the sodium thorium gold selenide Na2ThAu2Se4 in C2/m was studied in DFT (PBEsol), where its lowest Γ-point phonon frequency excluding acoustic modes (imaginary reported as negative) equals 29.00 cm^-1. Within DFT (PBEsol), intermetallic V3Cu in Cmmm is found to have a cell volume per atom of 12.5 Å³ per atom. MgGeN2 in R3m was studied in mBJ, where its me* equals 0.23 m₀. PdCs2Br3Cl in Amm2 was studied in LC-ωPBE, where its calculated E_gap equals 8.29 eV. the magnesium cadmium beryllium telluride MgCd2BeTe4 in Pm was studied in r2SCAN+D4, where its me* equals 0.15 m₀. Within r2SCAN+rVV10, InGa3AsBi3 in Amm2 ((001) in-plane biaxial strain of -0.5%) is found to have a strain energy of 0.318 meV per atom and an avg. in-plane stress (+ = tension) of -0.348 GPa. Experiment gives TiO2 (I41/amd) an electronic permittivity of 6.25 (anatase, single crystal, from square of refractive index), a refractive index of 2.54 (anatase, at 550 nm, mean over crystal directions) and a size of the birefringence of 0.073 (anatase, at 589 nm, uniaxial negative). anatase (TiO2) was studied in DFT (PBEsol), where its lowest Γ-point phonon frequency excluding acoustic modes (imaginary reported as negative) equals 134.3 cm^-1, its average ε∞ equals 6.662, its zero-frequency electronic refractive index (directional average) equals 2.581 and its extraordinary minus ordinary refractive index equals -0.112. Within DFT (PBEsol), Mg2SeTe in I-42d (-1.2% biaxial strain in the (001) plane) is found to have a cell volume per atom of 29.3 Å³ per atom. ordered HgSe0.4Te0.6 in R3m was studied in LAK (remark: doubtful: it includes the strain energy of another functional's geometry), where its enthalpy of formation equals -0.01 eV per atom. intermetallic CoPt7 in I4/mmm was studied in optB86b-vdW (remark: doubtful: it includes the strain energy of another functional's geometry), where its enthalpy of formation equals -0.03 eV per atom. Experiment gives Ga2MgO4 (spinel, Fd-3m) a thermal conductivity of 16.26 W/(m K) (single crystal, 298 K). Within DFT (PBEsol), inverse spinel Ga2MgO4 in Imma is found to have a lowest Γ-point phonon frequency excluding acoustic modes (imaginary reported as negative) of 139.2 cm^-1, a direction-averaged lattice contribution to the thermal conductivity at 300 K of 26.56 W/m·K and an average lattice thermal conductivity of the isotopically pure crystal at 300 K of 26.97 W/m·K. the lanthanum titanium niobium germanide La2TiNbGe2 in P-4m2 was studied in r2SCAN+D3(BJ), where its cell volume per atom equals 23.1 Å³ per atom. Within DFT (r2SCAN), Ti4W2C5Si in P3m1 is found to have a crystallographic density Dx of 7.897 g/cm3, a mean nearest-neighbour (NN) spacing of 2.202 Å, an a-axis lattice constant of 2.975 Å, a cell length c of 17.76 Å and an average distance from the Ti site to its first coordination shell of 2.209 Å. Within hybrid DFT (HSE06), Rh4Nb4SbP3 in P-43m is found to have an electronic density of states near the Fermi level (within about 0.4 eV) of 0.675 states/eV per atom. Within DFT (PBEsol), ordered HgS0.6Te0.4 in Imm2 is found to have a GH of 14.89 GPa, a Young's modulus (Voigt–Reuss–Hill average) of 40.65 GPa, a Poisson's ratio νH in the Hill approximation of 0.365, a polycrystalline longitudinal sound velocity of 2.987 km s⁻¹, a vt (polycrystal) of 1.377 km s⁻¹ and a θD^el of 151.0 K. Within DFT (r2SCAN), Mg2Cd2SeS3 in P1 (remark: doubtful) is found to have a directional harmonic mean hole mass ⟨1/mh*⟩⁻¹ of 0.673 m₀. Within DFT (LDA), GeClBr in C2/m (remark: without LO-TO splitting) is found to have a highest-frequency Γ mode without LO–TO splitting of 237 cm^-1. Within TM, W3Si4 in I4/mmm is found to have an enthalpy of formation of -0.47 eV per atom. MgSrS2O8 in P-3m1 was studied in DFT (PBEsol), where its single-crystal elastic constant C33 equals 93.25 GPa, its single-crystal elastic constant C44 equals 38.51 GPa, its Poisson's ratio νH in the Hill approximation equals 0.278, its polycrystalline longitudinal sound velocity equals 6.180 km s⁻¹, its vt (polycrystal) equals 3.428 km s⁻¹ and its θD^el equals 482.4 K. Within DFT (PBEsol), PbB2ZrS6 in R-3 is found to have a me* of 0.40 m₀. the sodium lithium telluride NaLiTe in F-43m was studied in SevenNet-0 (machine-learned potential), where its polycrystalline longitudinal sound velocity equals 2.873 km s⁻¹, its vt (polycrystal) equals 1.296 km s⁻¹ and its θD^el equals 143.5 K. intermetallic Zr2RhHg in P4/mmm was studied in DFT (LDA) (remark: without LO-TO splitting), where its highest-frequency Γ mode without LO–TO splitting equals 195 cm^-1. When unstrained Mg2SiO4 (forsterite, Pnma) is measured, the band gap is 8.7 eV (300 K, normal-incidence specular reflectance). Mg2SiO4 in Cmc2_1 (under biaxial strain of +2.4% in the (001) plane, other dimensions fixed) was studied in DFT (PBEsol), where its calculated lowest direct band-gap energy E_dir equals 4.236 eV. ordered MgS0.5Se0.5 in P-4m2 was studied in QSGW, where its calculated lowest direct band-gap energy E_dir equals 5.144 eV. CoCuIn3 in P3m1 (+2% biaxial strain in the (11-20) plane) was studied in DFT (PBEsol), where its calculated E_gap equals 0.00 eV. the gallium aluminum nitride GaAl5N6 in P3m1 (-3% [0001] uniaxial strain, lateral dimensions fixed) was studied in TASK, where its calculated lowest direct band-gap energy E_dir equals 4.943 eV. AlGa3P2Bi2 in C2 was studied in PET-MAD-S 1.6 (machine-learned potential), where its enthalpy of formation equals -0.22 eV per atom. anti-NiAs-type NbN (+1.5% uniaxial strain parallel to [1-100]) was studied in DFT (PBEsol), where its electronic density of states near the Fermi level (within about 0.2 eV) equals 0.210 states/eV per atom, its ⟨vF⟩ equals 4.764 10⁵ m/s, its strain energy equals 3.754 meV per atom and its uniaxial stress (tension positive) equals 7.550 GPa. Al4ZnAs4S in R3m ((0001) in-plane biaxial strain of +0.8%) was studied in HISS, where its calculated lowest direct band-gap energy E_dir equals 2.671 eV. Within DFT (PBEsol), Hf2ZrTiO8 in Cmm2 is found to have a bulk modulus B0 of 223 GPa. NbSrP2O8 in C2/m was studied in WC, where its enthalpy of formation equals -2.57 eV per atom. Within SevenNet-0 (machine-learned potential), Sc3RuAl2 in P4/mmm is found to have a cell volume per atom of 18.6 Å³ per atom.